First-principles data

vdW-DF3-opt2 predicts that AgSbTeS (Pnma) has an atomic volume of 27.8 Å³/atom.

r2SCAN+rVV10 gives Mg3Sb2As4 (C2/m) an atomic volume of 24.0 Å³/atom.

r2SCAN+rVV10 gives ErZrSbO5 (P21/c) an atomic volume of 13.4 Å³/atom.

r2SCAN+U predicts that CeTm2O4 (I4/mmm) has an atomic volume of 13.9 Å³/atom.

r2SCAN+rVV10 predicts that Cu4(SO4)Te (P-1) has an atomic volume of 12.9 Å³/atom.

r2SCAN predicts that LaPtNbO6 (P-1) has an atomic volume of 12.7 Å³/atom.

r2SCAN gives Fe4Pt2CuGa (I4/mmm) an atomic volume of 13.1 Å³/atom.

r2SCAN gives Lu2RuO6 (Pc) an atomic volume of 12.2 Å³/atom.

r2SCAN gives FeAl2Ge (P21/m) an atomic volume of 14.3 Å³/atom.

r2SCAN+U predicts that Bi3Mn4O6(O2)4 (P1) has an atomic volume of 13.5 Å³/atom.

r2SCAN+rVV10 predicts that AlO(NO3) (P2/c) has an atomic volume of 10.5 Å³/atom.

r2SCAN gives ordered Ga0.625Al0.375As (P-4) an atomic volume of 22.8 Å³/atom.

r2SCAN gives Li4OF2 (R-3m) an atomic volume of 8.9 Å³/atom.

r2SCAN gives CaZnSnN2 (Pbcn) an atomic volume of 14.7 Å³/atom.

r2SCAN predicts that TiMo2In (Cmc21) has an atomic volume of 17.8 Å³/atom.

r2SCAN gives ZnMoN2 (R3m) an atomic volume of 10.4 Å³/atom.